Calculated properties

Compound & Symmetry & Functional & Remark & Result \\
\hline
cubic Zr3TlO (zirconium thallium oxide) & #221 & r²SCAN & - & largest local moment 0.25 Bohr magnetons; saturation magnetization 0.25 T; abs(P(E_F)) 6 %; energy advantage of parallel spin alignment over the best alternative arrangement 7.1 meV per magnetic atom \\
rhombohedral MgMoF6 (magnesium molybdenum fluoride) & #148 & r²SCAN+U & the magnetic order is undecided & largest local moment 1.13 Bohr magnetons; saturation magnetization 0.22 T; energy advantage of parallel spin alignment over the best alternative arrangement 0.0 meV per magnetic atom \\
Y6AlSi2 & Immm & r²SCAN & - & largest local moment 0.04 Bohr magnetons; saturation magnetization 0.01 T; abs(P(E_F)) 4 % \\
Ti6RhGa5 & P4/mmm & r²SCAN & the magnetic order is undecided & largest local moment 0.31 Bohr magnetons; saturation magnetization 0.04 T; abs(P(E_F)) 2 %; energy advantage of parallel spin alignment over the best alternative arrangement -1 meV per magnetic atom \\
tetragonal CrMgSi4O10 & #130 & r²SCAN+U & the magnetic order is undecided & largest local moment 3.08 Bohr magnetons; saturation magnetization 0.00 T; energy advantage of parallel spin alignment over the best alternative arrangement 0.0 meV per magnetic atom \\
monoclinic Cs6RbAs (cesium rubidium arsenide) & #15 & r²SCAN & the magnetic order is undecided & largest local moment 0.04 Bohr magnetons; saturation magnetization 0.01 T; abs(P(E_F)) 15 % \\
La3Ga3Al & C2/m & r²SCAN+rVV10 & - & largest local moment 0.13 Bohr magnetons; saturation magnetization 0.06 T; abs(P(E_F)) 25 % \\
orthorhombic VLiSiO4 & #62 & r²SCAN+U & the magnetic order is undecided & largest local moment 1.56 Bohr magnetons; saturation magnetization 0.34 T; energy advantage of parallel spin alignment over the best alternative arrangement 0.0 meV per magnetic atom \\
cubic intermetallic Ti2NbZn & #225 & r²SCAN+rVV10 & the magnetic order is undecided & largest local moment 0.19 Bohr magnetons; saturation magnetization 0.00 T; abs(P(E_F)) 0.00 %; energy advantage of parallel spin alignment over the best alternative arrangement 0.0 meV per magnetic atom \\
orthorhombic intermetallic NiRh2 & #62 & r²SCAN & - & largest local moment 0.96 Bohr magnetons; saturation magnetization 0.66 T; abs(P(E_F)) 4 %; energy advantage of parallel spin alignment over the best alternative arrangement 30 meV per magnetic atom \\
RbNaCoO3 & C2/c & r²SCAN+U & - & largest local moment 2.14 Bohr magnetons; saturation magnetization 0.00 T; energy advantage of parallel spin alignment over the best alternative arrangement -21 meV per magnetic atom \\
monoclinic FeRhS4 (iron rhodium sulfide) & #14 & r²SCAN & - & largest local moment 0.50 Bohr magnetons; saturation magnetization 0.12 T; abs(P(E_F)) 72 %; energy advantage of parallel spin alignment over the best alternative arrangement 12 meV per magnetic atom \\